First-principles data

r2SCAN meta-GGA gives NiCuAu₂ (No. 65) a PDOS(EF) of nickel 3d orbitals per eV per atom of Ni of 0.67, a PDOS(EF) of copper 3d orbitals per eV per atom of Cu of 0.049 and a PDOS(EF) of gold 5d orbitals per eV per atom of Au of 0.076. r2SCAN meta-GGA gives Y₃Pd₃Ga₂ (No. 63) a PDOS(EF) of yttrium 4d orbitals per eV per atom of Y of 0.95, a PDOS(EF) of palladium 4d orbitals per eV per atom of Pd of 0.20, a PDOS(EF) of gallium 4s orbitals per eV per atom of Ga of 0.041 and a PDOS(EF) of gallium 4p orbitals per eV per atom of Ga of 0.83.